{"formula": "amorphous SiO2 with 4.1 × 10¹⁴ OH groups/cm²", "case": "reaction O-H* + MgCp2 → O-Mg(C5H5)* + CpH (first ligand exchange), calculated in a cell of 1.45 square nanometers", "xc": "HSE06-D3(BJ)//r2SCAN+rVV10", "remark": "not checked against measurements; one patch of a glass that a learned potential made; the reference surface relaxed to a lower form", "overall reaction energy ΔE (isolated reactants → isolated products) [eV]": -0.88, "net energy change from isolated reactants to isolated products at the most favorable site examined [eV]": -0.96, "relative energy of the adsorbed product state before desorption (separated reactants = 0) [eV]": -1.58, "E_des of the gas-phase product [eV]": 0.70}
{"formula": "elementary step AlCl2I* → AlCl2* + I* on the Al/Cu-terminated θ-CuAl2(101) surface", "xc": "rev-vdW-DF2", "remark": "this method puts whole depositions too far uphill", "energy change of the surface reaction, each species adsorbed on its own [eV]": -0.13}
{"formula": "β-Si3N4(0001) terminated with 6.0 NH2 and 6.0 NH groups per nm²", "case": "reaction N-H* + MnCp2 → N-Mn(C5H5)* + CpH (first ligand exchange), cell cross-section 1.50 nm² parallel to the surface", "xc": "HSE06-D3(BJ)//r2SCAN+rVV10", "remark": "not checked against measurements", "reaction energy ΔE, separated reactants → separated products [eV]": 0.15, "reaction energy for the lowest-energy site found, between separated reactants and separated products [eV]": -0.52, "energy change from separated reactants to products still adsorbed on the surface [eV]": -0.04, "desorption energy of the gas-phase product [eV]": 0.19}
{"formula": "Si3H8* → SiH3SiH2SiH2* + H* on I-precovered, Si-terminated NbSi2(10-12) (5.2 I/nm²)", "case": "1.53 nm² of surface per periodic cell", "xc": "r2SCAN+rVV10//rev-vdW-DF2", "remark": "not checked against measurements; an adsorbed state may be short-lived; the layer rearranges into a higher form than its reference, and a lower one may exist", "energy change of the surface reaction, each species adsorbed on its own [eV]": -0.66}
{"formula": "the reaction Al(CH3)3* → Al(CH3)2* + CH3* on Al/Co-terminated CoAl(110) precovered with 14.3 Al per nm²", "case": "0.91 nm² cell", "xc": "optB88-vdW//rev-vdW-DF2", "remark": "this method puts whole depositions too far uphill; an adsorbed state may be short-lived; it may split as it lands", "energy change of the surface reaction, each species adsorbed on its own [eV]": -0.33}
{"formula": "reaction SiO* → O* + Si* on Si-terminated tetragonal MoSi2(112) precovered with 14.5 O per nm²", "case": "1.24 nm² of surface per periodic cell", "xc": "RPBE//rev-vdW-DF2", "remark": "not checked against measurements; the surface itself rearranges; the layer rearranges into a higher form than its reference, and a lower one may exist; the layer has a lower arrangement that the search missed; may include a further rebuilding of the surface", "energy change of the surface reaction, each species adsorbed on its own [eV]": 0.24}
{"formula": "4H-SiC(000-1):H (1 ML, one H per top C atom)", "case": "etch step (*Si)3CH + Br(g) → (*Si)3C• + HBr(g) (Br• taking H), simulation cell with a 0.98 nm² cross-section parallel to the surface", "xc": "HSE06-D3(BJ)//r2SCAN+rVV10 with a ωB97M-V cluster correction", "remark": "not checked against measurements; on the hexagonally stacked one of this polytype's two terraces; without the halogen atom's spin-orbit coupling", "overall reaction energy, separated reactants to separated products [eV]": 0.66}
{"formula": "the reaction CH3NCH* → CH3N* + CH* on Co/Si-terminated CoSi2(110)", "xc": "optB88-vdW//rev-vdW-DF2", "remark": "not checked against measurements", "energy change of the surface reaction, each species adsorbed on its own [eV]": -0.44}